Computed values

formula, space group, case, functional, remark, result
orthorhombic TiSi, Pnma, "freestanding 1.45-nm-thick (010)-oriented thin film, number of atomic layers: 8, T: 300 K, transport axis: [001]", PBEsol on rescaled r²SCAN geometries, not checked against measurements, ballistic conductance per width 4.53 G₀/nm; ballistic conductance per cross-sectional area 0.243 ×10¹⁵ S/m²; ratio to the bulk's ballistic conductance per area 0.990; ratio to the bulk's conductivity (at the same constant relaxation time) 0.578
isolated Au adatom on monolayer WSe₂ under 3% biaxial tensile strain, -, -, r²SCAN+rVV10, -, distance to the nearest Se atom (at the easiest hop's saddle) 2.47 Å; height above the clean surface's outermost atom (at the easiest hop's saddle) 2.35 Å; Bader charge (at the easiest hop's saddle) -0.16 e; magnitude of its Hirshfeld spin moment (at the easiest hop's saddle) 0.65 μB
[HfF₃(H₂O)₅]⁺ + F⁻ ⇌ [HfF₄(H₂O)₄] + H₂O in water, -, -, PBE0-D3(BJ)/SMD//B3LYP-D4 with 12 explicit outer waters, the same calculation in ωB97M-V/SMD missed its lab check; the method's mean absolute error on like measurements is 3.3 log units, log10 of the binding constant at 25 °C 3.3
amorphous InZnO_x (In/Zn = 1/1), -, "In atom (bonded to 6 O at 2.10 to 2.32 Å), quenched structure 7, no defects", LAK on r²SCAN geometries, "such values missed their lab check, which had only other elements; a learned potential made the glass", quadrupole coupling C_Q of ¹¹⁵In -175 MHz